Q: What does LAK on r2SCAN geometries give for an O atom (bonded to 2 Ga and 1 Zn; 3.71 Å from the defect) at interstitial H (charge -1; as H on metal; nearest metals In at 1.7 Å, In at 3.0 Å, Ga at 3.2 Å, In at 3.3 Å and Zn at 3.6 Å) in low-density amorphous InGaZnO4 (4.75 g/cm³) (remark: such values missed their lab check; a learned potential made the glass; usually not the lowest form at this charge; the sign means little, as η is near 1)?
A: The oxygen-17 quadrupolar coupling C_Q is 3.90 MHz.